With harmonic transition-state theory on r²SCAN+rVV10//rev-vdW-DF2, we obtain for the reaction Ir(C2H4)2(acac)* → Ir(C2H4)(acac)* + C2H4* on Ir(211) precovered with 2.2 B per nm² (1.82 nm² cell, acac: acetylacetonate) (remark: the same calculation in rev-vdW-DF2 missed its lab check on clean surfaces' barriers; DFT didn't follow the whole path; may be too fast, as any rise to the separated fragments isn't counted) a log10 of the reaction probability per gas-surface collision at 300 °C of 0.0.